a shorted capacitor of polar (Pca21) Hf0.5Zr0.5O2 (001) between Mo(110) electrodes, 8 cation planes thick, ordered alloy, bcc Mo strained to fit the film, abrupt single-domain model, polarization counted from cubic fluorite, with Nb in place of all the outermost cations and 1/2 O added for each outermost cation at its top interface, polarized toward the top interface by r2SCAN+rVV10 (remark: not checked against measurements) → P_z(mid-film structure) − P_z(cubic fluorite) at zero field 55.6 μC cm⁻², D at the film center 55.5 μC cm⁻², through-thickness strain in the middle of the film relative to bulk strained to the same in-plane lattice -0.1 %, average out-of-plane polar cation–anion displacement in the bulk 0.29 angstrom